ωB97M-V/SMD//B3LYP-D4 with 12 explicit outer waters gives the [Al(C<sub>6</sub>H<sub>5</sub>O<sub>3</sub>)(H<sub>2</sub>O)<sub>4</sub>]²⁺ complex in water (octahedral, singlet, ligand bound by 1 carbonyl O and 1 phenolic O; ligand, in any protonation state: maltolate) a total intrinsic atomic orbital charge on the outer waters of 0.57 e.